DFT results

## Si(111), with one F on each top Si atom, etch step (*Si)3SiF + H2O(g) + H2O(g) → (*Si)3Si(OH) + HF(g) + H2O(g) (H2O replacing F, with a second H2O as the proton's relay), 1.15 nm² cell
transition-state theory on HSE06-D3(BJ)//r²SCAN+rVV10 results
remark: r2SCAN+rVV10 missed its lab check on barriers; the products lie above the transition state
log10 k (k in s⁻¹) at 25 °C, starting from the adsorbed state: 7.6
log10 k (k in s⁻¹) at 250 °C, starting from the adsorbed state: 9.9
log10 k (k in s⁻¹) at 600 °C, starting from the adsorbed state: 11.1

## polar orthorhombic (space group No. 29) Hf0.5Zr0.5O2 co-substituted with La (6.25% of cation sites) and Y (6.25% of cation sites) plus compensating O-site vacancies (3.12% of O sites), relaxed lattice parameters and positions (zero stress), one Hf14Zr14La2Y2O62 SQS, no configurational averaging
GGA-PBEsol results
remark: not checked against measurements
a lattice parameter: 5.262 Å
lattice constant b: 5.090 Å
c lattice parameter: 5.141 Å